trigonal HfWNbC3 (P3m1) was studied in DFT (PBE), where its resistivity times mean free path, ρλ (along c) equals 12.72 10⁻¹⁶ Ω m².
NbSe2 (P63/mmc) (at 1 GPa) was studied in PBE+D3(BJ), where its resistivity times mean free path, ρλ (along c) equals 29.17 10⁻¹⁶ Ω m².
Within DFT (PBE), Ru2CoAl3 (P-3m1) is found to have a resistivity times mean free path, ρλ (along c) of 8.493 10⁻¹⁶ Ω m².
tetragonal Ta2Co (I4/mcm) was studied in DFT (PBEsol), where its resistivity times mean free path, ρλ (along c) equals 12.42 10⁻¹⁶ Ω m².
Within DFT (PBE), tetragonal MnFe (P4/mmm) (constrained to the MnGa lattice) (remark: doubtful) is found to have a resistivity times mean free path, ρλ (along c) of 8.560 10⁻¹⁶ Ω m².
Within DFT (PBEsol), tetragonal Zr2NbCN2 (I4mm) is found to have a resistivity times mean free path, ρλ (along c) of 19.81 10⁻¹⁶ Ω m².
Within DFT (PBEsol), tetragonal Ti2ZrC3 (I4/mmm) (constrained to the Ti2VC3 lattice) is found to have a resistivity times mean free path, ρλ (along c) of 25.19 10⁻¹⁶ Ω m².
tetragonal AgIn3 (P4/mmm) was studied in DFT (PBE), where its resistivity times mean free path, ρλ (along c) equals 12.07 10⁻¹⁶ Ω m².